Computed values

Task: estimate the harmonic transition-state theory on rev-vdW-DF2 result for H$_2$(ads) → 2 H(ads) on acac-covered Ru(10-15) (2.4 ligands nm⁻²) (1.69 nm² cell, acac: acetylacetonate) (remark: this method missed its lab check on clean surfaces' barriers; it may split as it lands).
Answer: log10 of the rate constant of the forward reaction in s⁻¹ at 200 °C 12.8, log10 of the rate constant of the forward reaction in s⁻¹ at 300 °C 12.9 and log10 of the rate constant of the forward reaction in s⁻¹ at 400 °C 12.9

Task: estimate the harmonic transition-state theory on rev-vdW-DF2 result for H loss from adsorbed SiH$_4$ to give SiH$_3$* and H* on Mo(110) after preadsorption of 2.3 C5H5 per nm² (in-plane cell area 1.75 nm²) (remark: this method missed its lab check on clean surfaces' barriers; an adsorbed state may be short-lived; it may split as it lands).
Answer: log10 of the rate constant of the forward reaction in s⁻¹ at 200 °C 12.9, log10 of the rate constant of the forward reaction in s⁻¹ at 300 °C 12.9 and log10 of the rate constant of the forward reaction in s⁻¹ at 400 °C 12.9

Q: What does harmonic transition-state theory on rev-vdW-DF2 give for Ir(CH$_2$CHCH$_2$)(CO)$_3$* + O* → Ir(CH$_2$CHCH$_2$)(CO)$_2$* + CO$_2$* over Ir(211) at an O precoverage of 7.7 per nm² (in-plane cell area 1.82 nm²) (remark: this method missed its lab check on clean surfaces' barriers; an adsorbed state may be short-lived; it may split as it lands; the barrier may be too high, as the path starts above the reactants' lowest state; a lower path, on which other bonds change too, may exist; may be too fast, as any rise to the separated fragments isn't counted)?
A: The log10 k$_{fwd}$ (s⁻¹ per site, unit coverages) at 200 °C is 0.8, the log10 k$_{fwd}$ (s⁻¹ per site, unit coverages) at 300 °C is 2.7 and the log10 k$_{fwd}$ (s⁻¹ per site, unit coverages) at 400 °C is 4.1.

Task: estimate the harmonic transition-state theory on optB88-vdW//rev-vdW-DF2 result for the reaction Rh(EtCp)(cod)* → Rh(cod)* + (EtCp)* on Rh(111) precovered with 5.7 NH per nm² (1.57 nm² cell, cod: 1,5-cyclooctadiene) (remark: the same calculation in rev-vdW-DF2 missed its lab check on clean surfaces' barriers; the saddle is mainly another motion than the bond's breaking; may be too fast, as any rise to the separated fragments isn't counted).
Answer: log10 of the rate constant of the forward reaction in s⁻¹ at 200 °C 0.5, log10 of the rate constant of the forward reaction in s⁻¹ at 300 °C 2.7 and log10 of the rate constant of the forward reaction in s⁻¹ at 400 °C 4.3